formula; space group; case; functional; remark; result
VO₂; -; (100) thin film, about 11 Å thick, with Se for the outermost O; DFT-PBE; doubtful; work function 4.9 eV
YIn₃Al₄O₁₂; R3, No. 146; -; DFT-PBEsol; -; energy of mixing from InAlO3 and YAlO3 in the R32 structure -1.612 meV/atom
ordered WS₁.₅Se₀.₅; Pmn2₁, No. 31; -; PET-OMAD-S+D3(BJ) (machine-learned potential); -; volume 17 Å³/atom
SnGeSiN₄; Cc, No. 9; -; DFT-PBEsol; doubtful; formation energy -0.3 eV/atom
Ti₂CrN₃; P-3m1, No. 164; substitutional Nb impurity at the Cr site, 1 in 4; DFT-PBEsol; -; "density of states within about 0.4 eV of the Fermi level 0.453 states/eV per atom; spin polarisation near the Fermi level 6.15 %; net spin moment of the cell 6.25 μB; largest spin moment on one atom 2.098 μB"
ordered W₀.₅Mo₀.₅SSe; Pm, No. 6; 2D sheet, 3 layers; DFT-r2SCAN; doubtful; electron affinity 5.7 eV
AgCuSn; I4/mmm, No. 139; (001) slab, 19.2 Å film; DFT-PBEsol; doubtful: it includes the strain energy of another functional's geometry; surface energy 0.6 J/m2
NbMoSe₄; P-3m1, No. 164; neutral H interstitial, 36-atom cell; PBE+D3(BJ); doubtful: the cell's symmetry or starting geometry may have kept it from a lower structure; density of states within about 0.4 eV of the Fermi level 0.492 states/eV per atom
Mg3ZnO4; C2/m; (010) surface, 6.0 Å film; DFT-PBEsol; -; ionization potential 4.8 eV
BiSbTe₃; -; 2D sheet; DFT-PBE; -; electron affinity 4.3 eV
Sn₃SeTe₂; P-3m1, No. 164; substitutional Br impurity at the Se site, 1 in 4; DFT-PBEsol; -; "lattice constant a 4.408 Å; lattice constant c 10.67 Å; mean distance from the doped site to its 6 nearest neighbours 3.129 Å; change in volume per atom 2.067 %"
SnBeS₂; Cm, No. 8; 2D sheet, 2 layers; HSE06@PBE; -; theoretical band gap 2.2 eV
FeB4; Pnnm; (010) surface, 7.9 Å film; DFT-PBE; doubtful; density of states within about 0.2 eV of the Fermi level 0.377 states/eV per atom
CoNiSi₄; P4/mmm, No. 123; substitutional Ru impurity at the Co site, 1 in 4; DFT-PBEsol; doubtful: it includes the strain energy of another functional's geometry; substitution energy 0.9 eV
Mo₃CrN₄; P-3m1, No. 164; (10-10) slab, 4.9 Å film; DFT-r2SCAN; doubtful; work function 4.8 eV
PdSeS; P21/c; N substituting for S, 1 in 8; rVV10; -; substitution energy 2.3 eV